{"compound": "Cd4SrO5", "space_group": "I4/m, tetragonal", "method": "DFT-PBEsol", "Debye temperature from elastic wave velocities [K]": 368.1}
{"compound": "HfIn2", "space_group": "P4/mmm", "method": "hybrid DFT (HSE06)", "Debye temperature from elastic wave velocities [K]": 193.3}
{"compound": "TaRu2Pt", "space_group": "I-4m2, tetragonal", "method": "hybrid DFT (HSE06)", "Debye temperature from elastic wave velocities [K]": 449.1}
{"compound": "Sc2PSe", "space_group": "P4/mmm", "method": "DFT-PBEsol", "Debye temperature from elastic wave velocities [K]": 473.8}